compound & symmetry & system & functional & remark & result \\
\hline
a free-standing (110) film of 6 cation layers cut from tetragonal (P42/nmc) HfO2 & - & indexed on a 3.6 × 3.6 × 5.2 Å cell, with 2 × (O replaced by 2 F) on each face per 26 Å² cell & r2SCAN+rVV10 & not checked against measurements; it may have no barrier to the lower form; the bare film was held to its symmetry; only metastable & ΔE_rxn per O exchanged for 2 F (clean-slab reference, HF consumed, H2O formed, negative if favored) -3.006 eV; ionisation energy minus that of the adsorbate-free film (taken from the bulk valence band edge, mean of both sides) 0.00 eV \\
amorphous SiO2 with 4.1×10¹⁴ OH/cm² & - & reaction O-[C4H12NSi]* + WF6 → O-WF5* + [C4H12NSi]F at a full inhibitor layer of bis(dimethylamino)dimethylsilane (bound by SiMe2(NMe2)2 + H* → SiC4H12N* + C2H7N; 2.1 per nm²), less one molecule per cell,, 1.45 nm² of surface per supercell & r2SCAN+rVV10 & not checked against measurements; one patch of a glass that a learned potential made; the reference layer relaxed to a lower form; the slab has a lower form & ΔE‡ relative to the separated reactants 1.52 eV; E_TS − E_IS, with the adsorbed state as initial state (IS) 1.97 eV; reaction energy before product desorption, relative to the separated reactants 0.12 eV; E(separated products) − E(separated reactants) 0.08 eV \\
wurtzite AlN with Sc on 8.33% of the cation sites & - & (0001) film at 0% biaxial strain, one quasi-random Al44Sc4N48 cell, uniform polarization reversal through the layered hexagonal structure & PBEsol & - & P_s = ΔP/2 along the c axis 128.2 μC/cm² \\
beta-Si3N4 & P63/m & Sb on N's site, charge -2, on the N site with 3 Si at 1.73 to 1.74 Å, atom: Si with 2 N at 1.74 to 1.80 Å, 1 Sb at 2.37 Å and 1 Si at 2.43 Å, 1.6 Å from the defect & HSE06 ΔSCF on r2SCAN geometries & such values missed their lab check; the frozen core may make Si's shifts 10 to 20% too large & Si 2p core-level shift relative to the perfect crystal -3.47 eV \\
Σ7 (321)[-111] symmetric tilt grain boundary in diamond-cubic C & - & - & HSE06 & from thin grains and few k-points, so it can be tenths of an eV off; the cell has a built-in field & calculated Eg 5.11 eV; E_HOMO − E_VBM,bulk -0.14 eV; lowest unoccupied level measured from the bulk CBM -0.39 eV \\
gaseous N2H2 & - & name: diazene & ωB97M-V without VV10//ωB97X-D3(BJ) & - & molecular dipole moment 0.00 D; mean static electronic polarizability ⟨α⟩ 2.79 Å³ \\
diamond cubic elemental silicon & - & (Zn_Si + C_i) complex, charge -1, spin 1/2, about C2v symmetry, nucleus: Si with 1 C at 1.80 Å and 3 Si at 2.33 to 2.46 Å, 1.8 Å from the atom with the most spin, mean of 2 alike & DD-PBE0 on HSE06 geometries & a lower, rearranged state exists & atomic spin population (Voronoi partitioning) 0.014 electrons \\
H interstitial in amorphous InGaZnO4 (cooling rate 270 K/ps) & - & Δμ = 0 relative to ½H2, E_F = CBM, sample 3 with 168 atoms & HISS & a learned potential made the glass; not checked against measurements & formation energy at the most stable site in charge state +1 -1.13 eV; energy of formation at the most favourable site (charge -1, only the hydride included at -1) 0.29 eV \\
polar orthorhombic (Pca21) HfO2 with Mg on 3.12% of the cation sites and compensating vacancies on 1.56% of the O sites & - & (001) film at -2% biaxial strain, one quasi-random Hf31MgO63 cell, uniform polarization reversal with the polar and spacer layers swapping roles & HSE06 on r2SCAN+rVV10 geometries & - & calculated band gap (at the transition state) 5.71 eV \\
a-Al2O3-coated a-In3GaZn2O8 & - & added N atom (bonded to 1 O at 1.54 Å and 3 Al at 1.87 to 2.01 Å; 5.2 Å into the amorphous Al2O3 from the interface) at an O vacancy with added N (charge +1; 5.2 Å into the amorphous Al2O3 from the interface) in a stack & r2SCAN ΔSCF on HSE06 geometries & atoms' shifts narrowly missed their lab check; one small model of the interface; includes a wider rearrangement of the stack; a final state kept from drawing electrons into an empty level & N 1s core level to amorphous In3GaZn2O8 VBM energy separation (calibrated to one measured peak) 397.39 eV \\
the reaction CH3N* → CH3* + N* on Al-terminated Al3Ti(110) & - & - & rev-vdW-DF2 & not checked against measurements & surface reaction energy ΔE, each adsorbate in its own cell 0.15 eV \\
C2H5 adsorbed on Mo(111) & - & - & rev-vdW-DF2 & - & net charge of the adsorbed species by Bader analysis -0.52 e; ΔΦ upon adsorption (1 adsorbate per 1.2 nm²) -0.29 eV; highest-frequency harmonic mode of the adsorbate 2921 cm⁻¹ \\
aqueous-phase scission of the niobium–oxygen bond in NbO(OH)2-ONbO(OH)2 (a molecular model for Nb2O5) by H2O2 (whose oxygen–oxygen bond stays intact) & - & explicit solvation by 3 further H2O, 1 mol dm⁻³ etchant, mechanism in which the metal first coordinates the new ligand & ωB97M-V/SMD//B3LYP-D4 & this method missed its lab check; includes the metal's uptake of water; the metal may hold too few waters; forms with a further bridge, which can be much lower, were left out & G_rel of the reactant complex (RC) at 25 °C, with the infinitely separated reactants set to zero 3.7 kJ mol⁻¹; Gibbs free energy at 25 °C of intermediate Int1 (after the metal binds a new ligand other than water, before bond cleavage) referenced to the infinitely separated reactants -12.0 kJ mol⁻¹; ΔG‡(TS2, H transfer) measured from the separated reactants at 25 °C -3.6 kJ mol⁻¹; second-intermediate free energy referenced to the free reactants (bond not yet broken, entering group other than water bonded to the metal, 25 °C) -10.8 kJ mol⁻¹; Gibbs free energy of the third intermediate (bond intact, new non-water ligand on the metal) relative to the separated reactants at 25 °C -17.7 kJ mol⁻¹; Gibbs free energy change from the separated reactants to the product complex at 25 °C -21.3 kJ mol⁻¹ \\
on Ru(10-15), the step Ru(CH3C(CH)CHC(CH2)CH3)(a) → Ru(a) + CH3C(CH)CHC(CH2)CH3(a) & - & - & rev-vdW-DF2 & the barrier may be far too high, as the path may not begin at the reactant's lowest pose & length of the breaking Ru-C bond in the transition state 3.02 Å; imaginary frequency of the transition state (magnitude, rigid slab) 151 cm⁻¹; q_Bader(ads) at the TS -0.67 e; zero-point energy correction to the forward activation energy -0.07 eV \\
gaseous TiF(NH3) & - & name: amminefluorotitanium & B2GP-PLYP-D3(BJ)//ωB97X-D3(BJ) & not checked against measurements; a ground state's spin is unsure; spin-contaminated & VEA 0.45 eV; electron affinity (adiabatic) 0.50 eV \\
oxygen vacancy (V_O) in amorphous indium gallium zinc oxide with In:Ga:Zn = 4:1:1 & - & sample-averaged, Fermi level at the conduction band minimum (n-type limit), ½O2 reference & HSE06 (relaxed in HSE06) & a learned potential made the glass; not checked against measurements & sum of the lowest formation energy and the long-range migration barrier, charge +2 2.95 eV \\
m-Hf0.5Zr0.5O2 (-101) slab in vacuum (P21/c, 8 cation layers) & - & alternating Hf/Zr planes, (1×2) surface cell, no adsorbates & r2SCAN+rVV10 & not checked against measurements & mean surface M–(μ_2-O) bond distance 2.00 Å; average Bader charge of 2-fold coordinated surface O -1.29 e; mean surface M–(μ_3-O) bond distance 2.10 Å; average Bader charge of 3-fold coordinated surface O -1.30 e \\
the gas-phase reaction BH2F → BHF + H & - & - & a collision-limit estimate on ωB97M-V//PBE0-D3(BJ) with Lindemann falloff & not checked against measurements & upper bound on the rate constant as log10(k/s⁻¹), 300 °C, 100 Pa N2 -28.3 \\
HfCp(NMe2)3 adsorbed on bare bixbyite In2O3(111) & - & coverage 0.56 per nm², reacted: split into HfC11H22N3 (on O) and H (on O), 1 C-H bond opened & r2SCAN+rVV10 & not checked against measurements; electrons probably enter the slab's conduction band, so it's sensitive to the cell and method; other products may be lower & reactive chemisorption energy, gas-phase reference (negative = exothermic) -1.90 eV \\
pristine W(110) & - & Xe atom (bonded to W of the surface) of reacted XeF2 (split into Xe (on W) and 2 × F (on W)), adsorbed at a surface density of 0.88 × 10¹⁴ per cm² & RPBE ΔSCF on r2SCAN+rVV10 geometries & its lab check passed, but had no case like this; other products may be lower & Xe 3d5/2 XPS peak position on a Fermi-referenced binding-energy scale calibrated with one measured line 670.25 eV \\
Al–Ge co-doped polar o-phase ZrO2 (Pca2_1) with Al on 6.25% and Ge on 3.12% of cation sites, compensated by vacancies on 1.56% of O sites & - & σ = 0, single SQS configuration, Zr29Al2GeO63 & r2SCAN+rVV10 & not checked against measurements; the polar phase is strongly distorted & cell length a 5.263 Å; unit-cell parameter b 5.024 Å; c-axis length 5.065 Å \\
H2O(ads) → OH(ads) + H(ads) on the Ir(211) surface & - & - & harmonic transition-state theory on optB88-vdW//rev-vdW-DF2 & the same calculation in rev-vdW-DF2 missed its lab check on barriers & log10 k_fwd (s⁻¹) at 200 °C 6.9; log10 k_fwd (s⁻¹) at 300 °C 7.8; log10 k_fwd (s⁻¹) at 400 °C 8.4; base-10 logarithm of the per-site reverse rate constant in s⁻¹ at 300 °C and unit coverages 1.9; reactive sticking coefficient at 300 °C (log10) -1.3 \\
amorphous multicomponent oxide with In, Ga and Zn cations in a mole ratio of 2:1:1 & - & O atom (bonded to 2 In, 1 Ga and 1 Zn; 3.46 Å from the defect) at an O vacancy (charge +2; the missing O was bonded to 1 In, 1 Ga and 1 Zn; nearest metals Ga at 2.1 Å, Zn at 2.1 Å, In at 2.3 Å, In at 3.7 Å and In at 3.8 Å) & LAK on r2SCAN geometries & such values missed their lab check; a learned potential made the glass & ¹⁷O quadrupole coupling constant (C_Q) 1.41 MHz \\
the reaction AlH(CH3)Cl* → AlH(CH3)* + Cl* on Al/Rh-terminated RhAl(110) & - & - & harmonic transition-state theory on r2SCAN+rVV10//rev-vdW-DF2 & the same calculation in rev-vdW-DF2 missed its lab check on barriers; a bond is so stretched that an adsorbate may be little more than its pieces & base-10 logarithm of the per-site reverse rate constant in s⁻¹ at 300 °C and unit coverages 11.6 \\